Computed values

- polar orthorhombic (Pca21) Hf0.25Zr0.75O2 with Al on 12.5% of the cation sites and compensating vacancies on 3.12% of the O sites, stress-free, one quasi-random Zr21Hf7Al4O62 cell, single domain, axis 1 the long one and 3 along the polarization as counted from fluorite: r2SCAN+rVV10 (remark: not checked against measurements; a more distorted form of the stress-free polar phase is lower; functionals disagree widely) d33 -9.2 pm/V, effective thin-film piezoelectric constant d33,f, clamped in plane, along c -11.02 pm/V